DFT results

Crystal & System & Method & Remark & log10 of the forward rate constant in s⁻¹ at 200 °C & log10 of the forward rate constant in s⁻¹ at 300 °C & log10 of the forward rate constant in s⁻¹ at 400 °C \\
\hline
Si2Cl6(ads) → SiCl2SiCl3(ads) + Cl(ads) on TaSi2(10-12) (Si termination, Si precoverage 11.8 nm⁻²) & 1.53 nm² of surface per periodic cell & harmonic transition-state theory on RPBE//rev-vdW-DF2 & may be too fast, as any rise to the separated fragments isn't counted; the reactant is unbound in this method, so this means little & 1.0 & 3.0 & 4.3 \\